Q: What does HISS give for a Pb_Ga center in Rh2Ga2Ge (space group P-3m1) (1 of 12 replaced) (remark: doubtful: the cell isn't fully relaxed)?
A: The electronic density of states near the Fermi level (within about 0.4 eV) is 0.317 states/eV per atom.

Q: What does r2SCAN-L give for a neutral N_i center in Y2Pt3AlSi4 (space group P-4m2) (supercell size: 30 atoms)?
A: The electronic density of states near the Fermi level (within about 0.4 eV) is 0.311 states/eV per atom.

Q: What does BLYP give for Mg2Ir3Zn3 (space group Amm2)?
A: The electronic density of states near the Fermi level (within about 0.4 eV) is 0.523 states/eV per atom.

Q: What does HSE06 hybrid DFT give for Au6AgIn2 (space group P42/mnm)?
A: The electronic density of states near the Fermi level (within about 0.4 eV) is 0.212 states/eV per atom.

Q: What does OFR2 give for a neutral Zr_i center in Zr3Ti4As4 (space group Immm) (supercell size: 33 atoms)?
A: The electronic density of states near the Fermi level (within about 0.4 eV) is 0.607 states/eV per atom.

Task: estimate the r2SCAN+SOC result for rhombohedral bismuth (remark: doubtful).
Answer: electronic density of states near the Fermi level (within about 0.4 eV) 0.158 states/eV per atom

Task: estimate the GGA-PBEsol result for NiTl2PbO6 (space group C2).
Answer: electronic density of states near the Fermi level (within about 0.4 eV) 0.519 states/eV per atom

Q: What does GFN1-xTB (tight binding) give for a Rh_Nb center in Nb3Se4 (space group P63/m) (16.7% Rh doping)?
A: The electronic density of states near the Fermi level (within about 0.4 eV) is 0.862 states/eV per atom.